Within TASK, TiRu2Ge(110) surface (Fm-3m) (10.6-Å-thick slab) is found to have a work function Φ of 3.9 eV.
Within AM05, MnCo2Sn (Fm-3m) is found to have a mean density of states in a window of roughly ±0.4 eV centred on E_F of 0.473 states/eV per atom, an electron spin polarization in an energy window around E_F of 38.32 % and a highest spin magnetic moment among all atomic sites of 3.126 μ_B. In the lab, MnCo2Sn (Fm-3m) shows an ordered moment of 3.6 μB (L2_1, for Mn).
Within LDA, HBiSe2O6 (Cc) is found to have a hole conductivity effective mass (directional harmonic mean) of 4.098 m₀.
Within r²SCAN, neutral Zn on the Ge site in ZnSnGe2O7 (C2) (33-atom supercell) is found to have a net magnetic moment of the simulation cell (spin only) of 2 μ_B.
Within r²SCAN, an Ag atom occupying a Mn lattice site in Li2MnSnSe4 (I-4) (1 of 4 replaced) (remark: doubtful: the moment doesn't fit the electron count, so bands are partly filled on this k-mesh) is found to have a net magnetic moment of the simulation cell (spin only) of 4.592 μ_B and a highest spin magnetic moment among all atomic sites of 4.412 μ_B.
Within optB88-vdW, tellurium trioxide (C2/m) is found to have a theoretical smallest direct gap of 2.672 eV.
W2IrRh (I4/mmm) was studied in BLYP (remark: doubtful: it includes the strain energy of another functional's geometry), where its ΔE_f equals -0.2 eV/atom.
A S atom occupying a P lattice site (next to 2 Ga and 2 In) in In3Ga5P2Sb6 (Pmm2) (1 of 4 replaced) was studied in GAM (remark: doubtful: it includes the strain energy of another functional's geometry), where its substitution energy equals -0.3 eV.
YErNi6Si4 (P6/mmm) was studied in r²SCAN (remark: not the ground state), where its mean density of states in a window of roughly ±0.4 eV centred on E_F equals 0.770 states/eV per atom, its electron spin polarization in an energy window around E_F equals -28.10 % and its highest spin magnetic moment among all atomic sites equals 2.660 μ_B.
Within OFR2, Ta2W3Mo2 (C2/m) is found to have a mean density of states in a window of roughly ±0.4 eV centred on E_F of 0.546 states/eV per atom.
Within r²SCAN, a Ga atom occupying a B lattice site in zinc-blende boron nitride (1 of 27 replaced) is found to have a substitution energy of 4.9 eV.
Within r²SCAN, W substituting for Ta in TiTa2Mo (Immm) (1 in 18) is found to have a mean density of states in a window of roughly ±0.4 eV centred on E_F of 1.070 states/eV per atom.
A Na atom occupying a Ta lattice site in D022 tantalum trialuminide (1 of 9 replaced) was studied in r2SCAN-L (remark: doubtful: it includes the strain energy of another functional's geometry), where its substitution energy equals 2.5 eV.
Within MS-B86bl, KAsSeO6(11-20) surface (P312) (7.3-Å-thick slab) (remark: doubtful: it includes the strain energy of another functional's geometry) is found to have a specific surface energy of 0.3 J m⁻².
WMoGe4 (P4/mmm) was studied in r²SCAN, where its mean density of states in a window of roughly ±0.2 eV centred on E_F equals 0.195 states/eV per atom.
Ti2Pt2GaSb(110) surface (I-42d) (10.7-Å-thick slab) was studied in HSE06, where its conduction band minimum below the vacuum level equals 4.1 eV.